DFT results

When Zr4GaSi (space group I422) is calculated with vdW-DF-cx, the density of electronic states g(E) within roughly 0.2 eV on either side of the Fermi level is 0.765 states/eV per atom.
We ran EAM (force field) on Ag5Cu (space group P4/mmm) and found that its polycrystalline shear modulus in the Voigt-Reuss-Hill approximation is 32.85 GPa, its VRH Young's modulus is 89.62 GPa, its elastic stiffness constant C11 is 167.2 GPa, its elastic stiffness constant C12 is 67.33 GPa, its elastic stiffness constant C13 is 98.62 GPa and its elastic stiffness constant C33 is 126.8 GPa.
When silver selenate (Ag2SeO4) (space group Fddd) (in the Ag2SO4 lattice) is calculated with GW (G0W0 from r²SCAN), the calculated E_g (direct) is 2.315 eV.
We ran PET-OMat-S (machine-learned potential) on magnesium orthogermanate (Mg2GeO4) (space group Imma) (+2% axial strain in the [001] direction) and found that its lowest zone-center optical phonon frequency (negative if imaginary) is 156.6 cm⁻¹.
We ran PBEsol on VMo2NbC4 (space group Cmmm) and found that its bulk modulus B is 340 GPa.
We ran PET-MAD-S 1.6+D3(BJ) (machine-learned potential) on In2Ga6Se7S (space group P3m1) (+1% biaxial strain in the (0001) plane) and found that its lowest zone-center optical phonon frequency (negative if imaginary) is 12.66 cm⁻¹.
When Y3Cu2PdIn3 (space group P-62m) is calculated with TM (remark: doubtful), the YCuIn–YPdIn mixing energy (P-62m endmembers as reference) is 14.94 meV per atom.
We ran r2SCAN on Au2NaAg5 (space group Cmmm) and found that its bulk modulus B is 92 GPa.
We ran MACE-MPA-0 (machine-learned potential) on ordered LaMn2Al0.5Ga1.5C (space group I4mm) and found that its bulk modulus B is 101 GPa.
When ZrWSi (space group Pnma) is calculated with PBEsol, the lowest zone-center optical phonon frequency (negative if imaginary) is 113.4 cm⁻¹.
We ran r2SCAN on TaNbC (space group Cm) and found that its E_form is -0.6 eV atom⁻¹.
When YAgTe2 (space group P-421m) is calculated with r2SCAN (remark: doubtful), the one-third of the trace of the high-frequency dielectric tensor is 9.552 and the polarization-averaged long-wavelength refractive index is 3.091.